Calculated properties

Crystal  Space group  Functional  Result
Ge1 Mg4 O8 Si1  F-43m  r²SCAN  E_f -2.79 eV/atom
Ta1 Ti1 W2  Imm2  HSEsol  theoretical band gap Eg 0.00 eV